| formula | symmetry | method | result |
|---|---|---|---|
| anti-Ruddlesden-Popper Ba4Bi2O | - | r2SCAN+rVV10 shifted to the HSE06 gap | refractive index at 589 nm (across c) 3.57; refractive index at 589 nm (along c) 4.32 |
| IrSbAs | P21/c | r2SCAN shifted to the HSE06 gap | refractive index at 589 nm (along b) 4.79; refractive index at 589 nm (at 20° from c) 4.86; refractive index at 589 nm (at 44° from a) 5.08 |
| Rb2ZnCrS4 (rubidium zinc chromium sulfide) | Fddd | r2SCAN+rVV10 shifted to the HSE06 gap | refractive index at 589 nm (along a) 2.45; refractive index at 589 nm (along b) 2.32; refractive index at 589 nm (along c) 2.28 |
| Fr2TlMo3F12 (francium thallium molybdenum fluoride) | R-3m | r2SCAN+U shifted to the HSE06 gap | refractive index at 589 nm (across c) 1.65; refractive index at 589 nm (along c) 1.69 |
| SrBiO2Cl | Cmcm | r2SCAN shifted to the HSE06 gap | refractive index at 589 nm (along a) 2.05; refractive index at 589 nm (along b) 1.97; refractive index at 589 nm (along c) 2.09 |
| Mg2AsI | R-3m | r2SCAN+rVV10 shifted to the HSE06 gap | refractive index at 589 nm (across c) 2.94; refractive index at 589 nm (along c) 2.92 |
| K9Eu3Si12O32F2 | P-1 | r2SCAN shifted to the HSE06 gap | refractive index at 589 nm (at 41° from c) 1.51; refractive index at 589 nm (at 45° from b) 1.52; refractive index at 589 nm (at 6° from a) 1.53 |
| Co2Sn3Te3 (cobalt tin telluride) | R-3 | r2SCAN shifted to the HSE06 gap | refractive index at 589 nm (across c) 5.58; refractive index at 589 nm (along c) 5.66 |
| Na3Tm2ScTe6 | C2/m | r2SCAN+rVV10 shifted to the HSE06 gap | refractive index at 589 nm (perpendicular to the ab plane) 2.72; refractive index at 589 nm (along b) 3.10; refractive index at 589 nm (along a) 3.11 |
| CsBaAsSe4 | P21/m | r2SCAN+rVV10 shifted to the HSE06 gap | refractive index at 589 nm (at 50° from c) 2.37; refractive index at 589 nm (at 30° from a) 2.49; refractive index at 589 nm (along b) 2.75 |
| AgBiO2 | P63/mmc | r2SCAN shifted to the HSE06 gap with spin–orbit coupling | refractive index at 589 nm (across c) 2.76; refractive index at 589 nm (along c) 2.46 |
| GaAsSeS3 | P1 | r2SCAN+rVV10 shifted to the HSE06 gap | refractive index at 589 nm (at 32° from c) 2.63; refractive index at 589 nm (at 21° from b) 2.66; refractive index at 589 nm (at 30° from a) 2.72 |